First-principles data

[r2SCAN + T-matrix and Boltzmann transport] 4H-carborundum, Mo_Si, polytype 4H, Si k-site, defect charge +1, spin S = 1/2, no carrier-phonon scattering, N_def = 1×10²⁰ cm⁻³, orientational average (remark: this method missed its lab check on dopants that give free carriers; the defect's scattering is probably a little low; leaves out scattering by the defect's spin or reorientation; rough, as its electronic state depends on the k-points): phonon heat conductivity at a temperature of 200 K = 253 W/m-K, phonon heat conductivity at a temperature of 400 K = 120 W/m-K, phonon heat conductivity at a temperature of 600 K = 83.8 W/m-K
[HSE06 (partly with r2SCAN force constants) + T-matrix and Boltzmann transport] rutile SnO2 (space group P42/mnm), interstitial Li, charge +1, no free-carrier scattering, 1e20 defects/cm³, averaged over directions (remark: the same calculation in r2SCAN missed its lab check on dopants that give free carriers; the defect's scattering is probably a little low): phonon heat conductivity at a temperature of 200 K = 63.8 W/m-K, phonon heat conductivity at a temperature of 400 K = 29.8 W/m-K, phonon heat conductivity at a temperature of 600 K = 19.4 W/m-K
[r2SCAN + T-matrix and Boltzmann transport] zinc blende ZnTe, C_Te, charge state -2, free-carrier scattering neglected, defect concentration 1 × 10²⁰ cm⁻³ (remark: this method missed its lab check on dopants that give free carriers; the defect's scattering is probably a little low): phonon heat conductivity at a temperature of 200 K = 16.5 W/m-K, phonon heat conductivity at a temperature of 400 K = 9.23 W/m-K, phonon heat conductivity at a temperature of 600 K = 6.17 W/m-K
[r2SCAN + T-matrix and Boltzmann transport] zinc blende ZnSe, P_Se, charge state -1, free-carrier scattering neglected, defect concentration 1 × 10²⁰ cm⁻³ (remark: this method missed its lab check on dopants that give free carriers; the defect's scattering is probably a little low): phonon heat conductivity at a temperature of 200 K = 24.7 W/m-K, phonon heat conductivity at a temperature of 400 K = 11.8 W/m-K, phonon heat conductivity at a temperature of 600 K = 7.46 W/m-K
[HSE06 (partly with r2SCAN force constants) + T-matrix and Boltzmann transport] diamond (carbon), Liᵢ, charge 0, 1 unpaired e⁻, defect conc. 1E20/cm³ (remark: the same calculation in r2SCAN missed its lab check; leaves out scattering by the defect's spin or reorientation; from a small supercell, whose images affect the defect strongly): phonon heat conductivity at a temperature of 200 K = 2550 W/m-K, phonon heat conductivity at a temperature of 400 K = 795 W/m-K, phonon heat conductivity at a temperature of 600 K = 578 W/m-K
[PBEsol (partly with r2SCAN force constants) + T-matrix and Boltzmann transport] hexagonal indium(III) nitride, Hf_In, charge state +1, free-carrier scattering neglected, defect concentration 1 × 10²⁰ cm⁻³, directionally averaged (remark: the same calculation in r2SCAN missed its lab check on dopants that give free carriers; the defect's scattering is probably a little low; the host's gap nearly or wholly closes in this functional): phonon heat conductivity at a temperature of 200 K = 137 W/m-K, phonon heat conductivity at a temperature of 400 K = 64.6 W/m-K, phonon heat conductivity at a temperature of 600 K = 40.7 W/m-K